compound & space group & case & theory & remark & result \\
\hline
Mg2ZrLi & P4/mmm & on the lattice of Mg2ZrCu & HSE06 hybrid DFT & - & D(E) averaged from about 0.2 eV below to about 0.2 eV above EF 0.624 states/eV per atom; mean Fermi speed 5.158 10⁵ m/s \\
In3AlBa2Se4Te4 & Pm & - & PET-MAD-S 1.6 (machine-learned potential) & - & transverse sound velocity vt of the polycrystalline aggregate 1.565 km/s; Debye temperature from elastic constants 158.8 K \\
scandium carbide Sc3C2 & R-3m & - & r2SCAN meta-GGA & - & lowest optical phonon frequency at Γ (imaginary shown as negative) 128.1 cm^-1 \\
tantalum vanadium carbide TaVC2 & Pmmn & - & DFT (PBEsol) & - & cell volume per atom 10.0 Å^3/atom \\
Hf-Nb-Mo compound HfNbMo6 & P4/mmm & - & HSE06 hybrid DFT & doubtful: it includes the strain energy of another functional's geometry & formation enthalpy -0.03 eV atom⁻¹ \\
Cu-Ag-Al compound Cu2AgAl3 & P4/mmm & - & r2SCAN meta-GGA & doubtful & bare c-axis plasma frequency ωp,c 7.340 eV; ρ × λ parallel to the c axis 9.686 10⁻¹⁶ Ω m² \\
silver indium sulfide & P3m1 & - & HSE06 hybrid DFT & doubtful: it includes the strain energy of another functional's geometry & formation enthalpy -0.48 eV atom⁻¹ \\
sodium silver aluminum sulfide NaAgAl2S4 & I-4 & (001) in-plane biaxial strain of -2% & HISS & - & calculated electronic band gap 4.28 eV \\